Simulation summary

At the r2SCAN level, MgCd4O5 (I-4) (-2.25% uniaxial strain along [001], other dimensions held) shows a lowest optical-branch frequency at the BZ center (negative for an imaginary mode) of 76.99 1/cm.
According to r2SCAN, Hf3TiN4 (Pmmm) has a formation energy from the elements of -1.88 eV per atom.